Computed values

* orthorhombic Ag2 Ge1 S3 (100) in No. 44, 7.6 Å thin film: r2SCAN specific surface energy 0.24 J m-2
* Ca2MgS3 in P-3m1, (11-20) surface, 9.7 Å film: PBEsol+D3(BJ) (remark: doubtful: it includes the strain energy of another functional's geometry) specific surface energy 1.27 J m-2
* tetragonal yttrium hafnium nitride Y4HfN5 (110) in No. 87, 10.7 Å thin film: PBEsol specific surface energy 1.84 J m-2
* trigonal palladium thallium fluoride PdTl2F6 (10-10) in No. 164, 10.2 Å thin film: HSE06 specific surface energy 0.11 J m-2
* tetragonal YScCu intermetallic in No. 129, (100) face, 11.1 Å thin film: r2SCAN specific surface energy 1.27 J m-2
* tetragonal Sc2RhPd intermetallic in No. 123, (110) face, 11.3 Å thin film: MACE-MPA-0 (machine-learned potential) specific surface energy 1.22 J m-2
* orthorhombic Pt5In intermetallic in No. 65, (010) face, 11.9 Å thin film: r2SCAN specific surface energy 1.97 J m-2
* monoclinic yttrium hafnium zirconium nitride YHf2Zr3N6 (100) in No. 12, 6.9 Å thin film: HISS (remark: doubtful: it includes the strain energy of another functional's geometry) specific surface energy 1.74 J m-2
* rhombohedral Ir2CoAl4 intermetallic in No. 166, (0001) face, 13.3 Å thin film: PBEsol specific surface energy 1.63 J m-2
* monoclinic S1 Se1 Tl4 (010) in No. 12, 8.7 Å thin film: PET-OMat-S (machine-learned potential) specific surface energy 0.19 J m-2
* tetragonal Ta5Rh4Pd intermetallic in No. 123, (110) face, 8.0 Å thin film: HSE06 (remark: doubtful: it includes the strain energy of another functional's geometry) specific surface energy 2.76 J m-2
* tetragonal titanium manganese oxide TiMnO4 (100) in No. 119, 5.6 Å thin film: SevenNet-l3i5 (machine-learned potential) specific surface energy 0.68 J m-2
* orthorhombic RhCu5Al6 intermetallic in No. 65, (010) face, 12.6 Å thin film: optB88-vdW (remark: doubtful: it includes the strain energy of another functional's geometry) specific surface energy 0.98 J m-2
* monoclinic scandium chromium carbide Sc2CrC2 (001) in No. 12, 5.5 Å thin film: MACE-MPA-0 (machine-learned potential) specific surface energy 1.73 J m-2
* orthorhombic Fe2Pd6Cu intermetallic in No. 69, (010) face, 10.9 Å thin film: HSE06 (remark: doubtful: it includes the strain energy of another functional's geometry) specific surface energy 1.27 J m-2
* Fe3PtNi2 in Pmma, (100) surface, 7.3 Å film: BEEF-vdW (remark: doubtful: it includes the strain energy of another functional's geometry) specific surface energy 2.23 J m-2
* monoclinic barium gallium tantalum oxide BaGaTaO5 (110) in No. 15, 10.7 Å thin film: HSE12 (remark: doubtful: it includes the strain energy of another functional's geometry) specific surface energy 0.66 J m-2
* orthorhombic CaIrIn4 intermetallic in No. 51, (001) face, 14.9 Å thin film: HSEsol (remark: doubtful: it includes the strain energy of another functional's geometry) specific surface energy 1.07 J m-2
* tetragonal lanthanum manganese iron silicide LaMnFeSi2 (100) in No. 119, 4.0 Å thin film: PET-OMat-S (machine-learned potential) specific surface energy 1.52 J m-2
* TaCo in P63/mmc, (10-10) surface, 4.3 Å film: HSE06 (remark: doubtful: it includes the strain energy of another functional's geometry) specific surface energy 2.18 J m-2
* CaYPt2 in Fm-3m, (110) surface, 7.3 Å film: r2SCAN specific surface energy 1.03 J m-2
* tetragonal Ca3Pd2 intermetallic in No. 127, (100) face, 15.4 Å thin film: r2SCAN specific surface energy 0.82 J m-2
* AgBSe2 in I-42d, (110) surface, 8.0 Å film: r2SCAN specific surface energy 0.18 J m-2
* hexagonal Ru4Rh3 intermetallic in No. 176, (0001) face, 6.4 Å thin film: LDA (remark: doubtful: it includes the strain energy of another functional's geometry) specific surface energy 3.14 J m-2